Computed values

* PbMo₆Se₄S₄ (P-1, no. 2), biaxial ε_∥ = +0.5%, (001) plane: GFN1-xTB (tight binding) strain energy E_s 0.207 meV atom⁻¹, mean in-plane stress (negative in compression) 0.439 GPa
* HfS₂ (P6₃/mmc, no. 194): r2SCAN+rVV10 energy difference ΔE with respect to the octahedral 1T phase 246.0 meV atom⁻¹
* LiCdPtSn (F-43m): r²SCAN mean atomic volume 17.5 Å³/atom
* V₄CaCs₂O₁₂ (P4/mmm, no. 123): PBE+U lattice constant a 7.917 Å, length of lattice vector c 5.623 Å